Q: What does DFT (r2SCAN) give for Zr4SiN2H [Cmcm]?
A: The cell volume per atom is 13.6 A^3/atom.

Task: estimate the DFT (r2SCAN) result for MoSiB [Cmcm].
Answer: cell volume per atom 10.9 A^3/atom

Task: estimate the r²SCAN+rVV10 result for the (01-18) surface of Al2Hf5N3 [R-3m].
Answer: surface energy per unit area 2.19 J/m^2

Task: estimate the derived from HSE06, and from the study of self-trapping (r²SCAN, with the carrier's self-interaction removed), with any spin-orbit correction result for zircon (ZrSiO4).
Answer: calculated band gap (including any spin-orbit correction) minus the self-trapped hole level depth 5.19 eV

Task: estimate the r²SCAN+rVV10 result for TlBO3 [R-3c].
Answer: net spin moment 0.00 μB/atom

Q: What does DFT (r2SCAN) give for the (100) surface of CrCd4In7Sn4As16 [I-4]?
A: The surface energy per unit area is 0.58 J/m^2.

Task: estimate the a search for hops corrected in HSE06 (with a learned potential, which alone relaxed some or all structures) result for Ca3UO6 [R-3] (ion: Cu, by: interstitial, directions: 1).
Answer: copper interstitial migration energy along the most favorable pathway (HSE06) 0.723 eV

Q: What does DFT (r2SCAN) give for ordered In0.5Ga0.5Bi [I-42d]?
A: The density is 7.11 g/cm3, the decomposition energy ΔEd (compound minus competing phases) is 5 meV/atom and the DOS(EF) is 0.04 per eV per atom.

Task: estimate the DFT (r2SCAN) result for the (112) surface of calcium selenogallate [Fddd].
Answer: surface energy per unit area 0.40 J/m^2

Task: estimate the r²SCAN+rVV10 result for ScVSi [P4/nmm] (treated as non-magnetic).
Answer: E_form -0.68 eV atom⁻¹

Task: estimate the the study of a defect (r²SCAN, against HSE06's band edges) result for Sn replacing Bi (Sn_{Bi}) in orthorhombic bismuth metasilicate [Cmc2_1].
Answer: defect formation energy E_f (EF at midgap, most favorable chemical potentials) 1.85 eV

Q: What does DFT (r2SCAN) give for the (112) surface of Bi8In3Nb4MoO28 [P1]?
A: The surface energy per unit area is 0.78 J/m^2.

Task: estimate the DFT-PBEsol result for AlTa2O6 [P4_2/mnm].
Answer: density 8.38 g/cm3 and decomposition energy ΔEd (compound minus competing phases) 32 meV/atom

Q: What does r²SCAN+U give for Na2Cu5Si4O14 [P-1]?
A: The B0 is 65 GPa.

Q: What does HSE06+D3 give for BiAlSe3 [Ama2]?
A: The E_form is -0.64 eV atom⁻¹.

Q: What does DFT (r2SCAN) give for the (11-21) surface of GdCuIn [P-62m]?
A: The surface energy per unit area is 1.11 J/m^2.